Simulation summary

## Ru(0001) with 1 ML of H in fcc sites, surface Ru atom (bonded to 2 H and 9 Ru, and to Cl of the adsorbate; level with the adsorbate-free surface's top heavy atom; one of 3 alike) beside reacted Cl2 (split into 2 × Cl (on Ru)), adsorbate coverage of 0.99 per nm²
r2SCAN+rVV10 results
remark: other products may be lower
bond length Ru-H: 1.89 Å
shortest bond length Ru-Ru: 2.61 Å
longest bond length Ru-Ru: 2.77 Å
bond length Ru-Cl (to the adsorbate): 2.46 Å